{"compound": "the gas-phase reaction Si(CF3)(NMe2)3 → Si(NMe2)3 + CF3", "method": "a collision-limit estimate on CCSD(T)//PBE0-D3(BJ)", "remark": "not checked against measurements", "log10 of an upper bound on the high-pressure rate constant in s⁻¹ (200 °C)": -23.5, "log10 of an upper bound on the high-pressure rate constant in s⁻¹ (300 °C)": -16.0, "log10 of an upper bound on the high-pressure rate constant in s⁻¹ (400 °C)": -10.7}
{"compound": "gas-phase reaction ZrCl3(NHtBu) → ZrCl3 + NHtBu", "method": "a collision-limit estimate on CCSD(T)//PBE0-D3(BJ)", "remark": "not checked against measurements", "log10 of an upper bound on the high-pressure rate constant in s⁻¹ (200 °C)": -25.6, "log10 of an upper bound on the high-pressure rate constant in s⁻¹ (300 °C)": -17.7, "log10 of an upper bound on the high-pressure rate constant in s⁻¹ (400 °C)": -12.1}